First-principles data

Calculations on intact adsorbed PF5 on (101) face of alpha-cristobalite SiO₂ carrying 4.9 hydroxyls per square nanometre as single silanols (coverage 0.61 per nm²) with r2SCAN on r2SCAN+rVV10 geometries (remark: at best metastable, as a reacted form is lower) yield an adsorbate-induced vacuum level shift relative to the adsorbate-free surface of 0.47 eV.
Calculations on intact adsorbed N2H4 on a-Al₂O₃ with F coverage of 7.2 nm⁻² (coverage 0.90 per nm²) with r2SCAN on r2SCAN+rVV10 geometries (remark: one small patch, and a learned potential made the glass; the surface is metastable, as it has a lower form) yield an adsorbate-induced vacuum level shift relative to the adsorbate-free surface of -1.10 eV.